Computed values

compound	symmetry	system	theory	remark	result
Fe5GaAl2	P42/mmc	-	TM	-	net magnetization 0.5 μB per atom
lead tin sulfide Pb<sub>3</sub>SnS<sub>4</sub>	P4/mmm, no. 123	P4/mmm ordering	HSE06	doubtful: it includes the strain energy of another functional's geometry	energy relative to the Pmn21 ordering 13.94 meV/atom